{"formula": "In₂AgNaO₄", "sg": "P6₃/mmc", "xc": "r2SCAN", "electronic dielectric constant": 4.35, "minimum optical phonon frequency at q = 0 [cm^-1]": 17, "highest zone-centre vibrational frequency including the LO shift [cm^-1]": 646, "mean polar phonon frequency [cm^-1]": 340}
{"formula": "KNa₂CaFe₂P₃O₁₂", "sg": "C2/c", "xc": "HSE06, on the structure from r2SCAN+U", "electronic dielectric constant": 2.65}
{"formula": "MoTiMgO₆", "sg": "P3", "xc": "r2SCANh", "electronic dielectric constant": 4.58, "minimum optical phonon frequency at q = 0 [cm^-1]": 179, "highest zone-centre vibrational frequency including the LO shift [cm^-1]": 881}
{"formula": "V₅SbO₁₅", "sg": "P4/n", "xc": "r2SCAN", "electronic dielectric constant": 5.98}